Calculated properties

Ir(111), with a quarter layer of O in fcc hollows (2×2), surface Ir atom (bonded to 9 Ir, and to Br and Ti of the adsorbate; 1.2 Å below the adsorbate-free surface's top heavy atom) beside intact adsorbed TiBr4, coverage 0.98 per nm² / r²SCAN ΔSCF on r²SCAN+rVV10 geometries (remark: its lab check passed, but had no case like this; at best metastable, as a reacted form is lower; a bond of the surface opens) / Ir 4f7/2 BE (vs. EF, one-point calibration to experiment) 60.53 eV / Ir 4f7/2 BE shift from the substrate signal -0.28 eV / Ir 4f7/2 XPS shift due to initial-state effects, measured from the substrate's own peak -0.30 eV / final-state (screening) contribution to the Ir 4f7/2 binding energy shift from the substrate line 0.02 eV